Simulation summary

## amorphous InGaZnO4 (cooled at 270 K/ps), O atom (bonded to 2 In and 1 Ga; 3.76 Å from the defect) at an O vacancy (charge +2; the missing O was bonded to 2 In, 1 Ga and 1 Zn; nearest metals In at 2.3 Å, Zn at 2.5 Å, In at 3.0 Å, Ga at 3.3 Å and Ga at 3.4 Å)
HSE06 on r²SCAN geometries results
remark: such values missed their lab check; a learned potential made the glass; includes a lasting rearrangement of the glass
¹⁷O quadrupole coupling C_Q (eQV_zz/h): 5.40 MHz